{"formula": "Cu₄Ag₅", "sg": "I4/mmm", "xc": "EAM (force field)", "remark": "without LO-TO splitting", "top zone-centre optical mode [cm^-1]": 225}
{"formula": "ordered CdS₀.₆Se₀.₂Te₀.₂", "sg": "Imm2", "xc": "Stillinger-Weber (force field)", "remark": "without LO-TO splitting", "top zone-centre optical mode [cm^-1]": 374}
{"formula": "ScZrP2", "sg": "P4/mmm", "xc": "PET-OMAD-S (machine-learned potential)", "remark": "without LO-TO splitting", "top zone-centre optical mode [cm^-1]": 346}
{"formula": "Cu₂RhSc₃", "sg": "P3̄m1", "xc": "SevenNet-l3i5 (machine-learned potential)", "remark": "without LO-TO splitting", "top zone-centre optical mode [cm^-1]": 244}